At the r2SCAN level, a Ga atom (bonded to 4 O; 3.21 Å from the defect) at interstitial H (charge -1; as H on metal; nearest metals Ga at 1.7 Å, Zn at 1.9 Å, Ga at 2.4 Å, Ga at 2.6 Å and Ga at 3.2 Å) in a-InGaZnO4 obtained at a quenching rate of 3 K ps⁻¹ (remark: not checked against measurements; a learned potential made the glass; usually not the lowest form at this charge; without the cell's charged background, about 0.2 eV higher per unit of positive charge; with the core hole its sign may differ) shows an initial-state Ga 1s binding-energy shift (relative to its element's mean in the defect-free film) of -0.07 eV and an initial-state Ga 1s binding-energy shift (relative to the same atom without the defect) of -0.03 eV.